Calculated properties

## antiparallel-stacked HfS$_2$ bilayer (interlayer sliding, AbC AcB → AbC BaC), at +2% biaxial strain, sites lettered from the bottom, anions in capitals
optB86b-vdW results
remark: not checked against measurements; sensitive to the choice of valence shells
energy of a shear domain wall (Frenkel-Kontorova model): 0.649 eV/nm
energy of a tensile domain wall (Frenkel-Kontorova model): 0.989 eV/nm
width of a tensile domain wall (Frenkel-Kontorova model): 7.11 nm

## parallel two-layer GaS with the top layer sliding from BccB to CaaC over an AbbA bottom layer, sites lettered from the bottom, anions in capitals
rev-vdW-DF2 results
remark: not checked against measurements; sensitive to the choice of valence shells
energy of a shear domain wall (Frenkel-Kontorova model): 0.686 eV/nm
energy of a tensile domain wall (Frenkel-Kontorova model): 1.104 eV/nm
width of a tensile domain wall (Frenkel-Kontorova model): 6.95 nm

## a bilayer of α-In2Se3 (fourfold side down) on α-In2Se3 (fourfold side up) sliding from AcBbA BcCaB to AcBbA CaAbC stacking, sites lettered from the bottom, anions in capitals
optB86b-vdW results
remark: not checked against measurements; a layer's own planes slip at some shifts, so it may keep its form only by symmetry; sensitive to the choice of valence shells
energy of a shear domain wall (Frenkel-Kontorova model): 0.636 eV/nm
energy of a tensile domain wall (Frenkel-Kontorova model): 1.156 eV/nm
width of a tensile domain wall (Frenkel-Kontorova model): 6.23 nm

## an antiparallel bilayer of SnS2 sliding from AbC AcB to AbC BaC stacking, at -2% biaxial strain, sites lettered from the bottom, anions in capitals
rev-vdW-DF2 results
remark: not checked against measurements; sensitive to the choice of valence shells
energy of a shear domain wall (Frenkel-Kontorova model): 0.748 eV/nm
energy of a tensile domain wall (Frenkel-Kontorova model): 1.228 eV/nm
width of a tensile domain wall (Frenkel-Kontorova model): 6.19 nm